Computed values

According to PBE, the (010) surface plane of Nb2TiCN2 in Imm2 (film thickness 6.5 Å) has a vacuum work function of 3.2 eV. At the LDA level, Fe5Ni3B4 in Pm shows a magnetic moment of 0.8 μ_B/atom.